First-principles data

| compound | space group | method | remark | E<sub>mix</sub> (ref. Fe<sub>5</sub>Ir<sub>4</sub> and Cr<sub>5</sub>Ir<sub>4</sub>, both I4/mmm) [meV per atom] |
|---|---|---|---|---|
| Cr<sub>4</sub>FeIr<sub>4</sub> | Imm2, orthorhombic | PBEsol | doubtful: the cell and its end members may not have kept one structure | -18.26 |